compound  system  functional  result
gaseous SiI  -  PBE0-D3(BJ)  r(Si-I) between the central atom and the ligand 2.445 Å; IAO atomic charge at the Si centre 0.08 e; q_Bader(Si), central atom 0.55 e
gaseous SiI(OMe)⁻  doublet, anion of: iodo(methoxo)silicon  ωB97X-D3(BJ)  Si–I interatomic distance 2.692 Å; Si–O interatomic distance 1.703 Å; I–Si–O angle 98 deg
gas-phase conversion of SiH2I2 to SiH2IOCHO via protonolysis by HCOOH with release of HI  -  ωB97X-D3(BJ)  Si–I bond distance (reacting bond, first reactant) 2.41 Å; Mayer bond index for the Si-I bond that reacts in the first reactant 1.18; q_Hirshfeld(Si) in the first reactant 0.24 e; internuclear distance of the reacting H–O bond in the second reactant 0.97 Å; Mayer bond order of the reacting H-O bond in the second reactant 0.95
the transition state of the gas-phase protolysis SiH2I2 + CH3OH → SiH2IOCH3 + HI  singlet path  ωB97X-D3(BJ)  breaking Si–I bond length 2.89 Å; Si-I Mayer bond order (breaking bond) 0.56; breaking H–O bond length 1.01 Å; H-O Mayer bond order (breaking bond) 0.77; distance between the Si and O atoms of the bond being made 1.82 Å; MBO of the forming Si–O bond 0.72